Simulation summary

Compound	Symmetry	System	Theory	Remark	Result
W/a-Al2O3/W junction with (110)-oriented electrodes	-	model's 47 W atoms bonded to 14 W in the electrode in a stack	PBEsol on r2SCAN geometries	atoms' shifts narrowly missed their lab check; one small model of the interface; the stack has a lower, rebuilt form	average initial-state W 4f chemical shift from the mean binding energy in the electrode interior 0.00 eV; minimum W 4f initial-state CLS with respect to the average line position in the electrode interior -0.06 eV; W 4f ΔBE (initial state, max) vs. the electrode-interior average 0.06 eV
a-In-Ga-O (cation ratio In:Ga = 2:1)	-	In atom (with a share of the trapped electrons; neighbours O at 2.07, 2.19, 2.25, 2.29 and 2.43 Å; nearest metal In at 2.86 Å; 2.15 Å from the defect) at an O vacancy holding one H (charge -1; as H on metal; the missing O was bonded to 3 In and 1 Ga; nearest metals In at 1.9 Å, Ga at 2.1 Å, In at 2.1 Å, In at 2.6 Å and In at 3.3 Å)	r2SCAN meta-GGA	not checked against measurements; a learned potential made the glass; the structure isn't a minimum in HSE06; it may ionize in a larger cell; metals trap two of the electrons, and in HSE06 such forms are almost never as stable as charge +1; without the cell's charged background, about 0.2 eV higher per unit of positive charge; with the core hole its sign may differ	ΔE_B(In 1s, initial state) with respect to the pristine-film In average 0.14 eV; In 1s BE shift (initial state only, same atom, defective minus pristine) 0.40 eV
cyclo[CH2CH2CH2CHCH]* → cyclo[CH2CH2CHCHCH]* + H* on the Si-terminated HfSi(210) surface (b < c < a setting)	-	-	optB88-vdW//rev-vdW-DF2	the same calculation in rev-vdW-DF2 missed its lab check	E_TS − E_IS, with the adsorbed reactant as initial state 0.96 eV; transition-state energy referenced to the vapour-phase reactant -0.05 eV
amorphous 2:1:2 indium-gallium-zinc oxide	-	random atom, in the absence of defects	LAK ΔSCF on r2SCAN geometries	not checked against measurements; a learned potential made the glass	average O 1s chemical shift from the mean oxygen binding energy in the defect-free film (56 sites) -0.05 eV; O 1s binding energy minus its mean over O atoms in the defect-free film, lowest of 56 sites -0.76 eV; O 1s core-level binding energy shift relative to the O average in the defect-free film (maximum over 56 sites) 0.82 eV; O 1s XPS BE shift variability between sites (1 SD, n = 56) 0.39 eV; O 1s core-level shift (CLS) from the mean O 1s binding energy of the defect-free film, averaged over the 5 sites with 2 Ga and 1 Zn nearest neighbours 0.29 eV
InP	-	migration of the antimony interstitial, path: the lowest for long-range travel, charge +3	GGA-PBEsol	-	diffusion barrier 0.91 eV
h-BN	-	complex formed by beryllium on the boron site and a nitrogen monovacancy, at the measured lattice, charge +2, atom: N with 2 B at 1.39 to 1.44 Å and 1 Be at 1.57 Å, 1.6 Å from the defect	PBEsol ΔSCF on r2SCAN geometries	such values missed their lab check	N 1s core-level shift relative to the perfect crystal 0.24 eV
Sn–O bond cleavage in Sn(OH)F2-OSn(OH)3 (a cluster model of SnO2) by OH⁻ in aqueous solution	-	hydrolysis reaction, 3 additional explicit waters, etchant concentration 1 mol/L	r2SCAN-D4/SMD//B3LYP-D4	this method missed its lab check; includes the metal's uptake of water; the metal may hold too few waters; forms with a further bridge, which can be much lower, were left out	free energy of the pre-reaction complex with respect to the isolated reactants at 25 °C -222.1 kJ mol⁻¹; G(TS) − ΣG(isolated reactants) for Sn–O bond cleavage at 25 °C -165.4 kJ mol⁻¹; product-complex free energy at 25 °C, referenced to the free reactants -178.1 kJ mol⁻¹
monoclinic ZrO2	P21/c	Y on Zr's site next to interstitial H, charge +1, spin 1/2, about C1 symmetry, nucleus: Zr with 7 O at 2.06 to 2.31 Å, 2.13 Å from the atom with the most spin	r2SCAN on HSE06 geometries	a lower, rearranged state exists; the isotropic part is numerically unsure by about 3 MHz; the isotropic part lacks core polarization; in a test radical the isotropic part was over 25% off the all-electron value	isotropic ⁹¹Zr HFCC 7.24 MHz